Simulation summary

Q: What does r²SCAN+rVV10 give for SrCp2 adsorbed on α-cristobalite SiO2(101) with 4.9 single silanols per nm² (adsorbed without dissociation, 0.61/nm²)?
A: The min. d(Sr–O), adsorbate Sr to surface O is 2.67 Å and the largest change in strontium-carbon bond length on adsorption is 0.238 Å.